La2Ni4InGa3 (P-4m2), neutral Ga on the Ni site (site 2 of 3), periodic cell with 30 atoms
functional: r2SCAN
N(E) within ~0.4 eV of E_F: 0.689 states/eV per atom

Cd2SeTe (Cm), As on the Te site (site 3 of 4), with 12.5% arsenic
functional: r2SCAN
a: 30.39 Å
lattice parameter b: 4.419 Å
c-axis length: 7.750 Å
mean dopant-site bond length (CN = 4): 2.593 Å
per-atom volume change ΔV/V_0: -1.592 %

InBiTe2 (R3m), (11-20) surface, 13.1 Å film
functional: r²SCAN+SOC
remark: doubtful: it includes the strain energy of another functional's geometry
surface energy: 0.24 J/m²

Nb4Se7S (P3m1)
functional: r²SCAN+D3(BJ)
E_form: -0.99 eV per atom

Pd15AuIn4 (P4/mmm), neutral Pd vacancy defect (site 1 of 6), periodic cell with 40 atoms
functional: r2SCAN
N(E) within ~0.4 eV of E_F: 0.734 states/eV per atom

Ti2Au (I4/mmm), neutral Ti vacancy defect, Ti-rich limit, 27-atom supercell
functional: rMS-RPBEl
remark: doubtful: it includes the strain energy of another functional's geometry
energy of formation: 3.06 eV

PtGaGe (F-43m), (110) surface, 6.3 Å film
functional: PBEsol
surface energy: 1.09 J/m²

scheelite lutetium lithium fluoride (101) surface, 9.2 Å thick
functional: OFR2
remark: doubtful: it includes the strain energy of another functional's geometry
surface energy: 1.14 J/m²